Crystal & Method & Result \\
\hline
hexagonal WC(10$\bar{1}$0) on rhombohedral Bi(01$\bar{1}$2) & r2SCAN+rVV10 & work of interfacial separation 1.60 J/m²; shortest interatomic distance across the interface 2.29 Å; contact potential 1.28 eV \\
cubic KZnF$_3$(110) on rhombohedral BiFeO$_3$(11$\bar{2}$0) & r2SCAN+rVV10 & work of interfacial separation 1.83 J/m²; shortest interatomic distance across the interface 1.96 Å; potential step due to the interface dipole 0.236 eV \\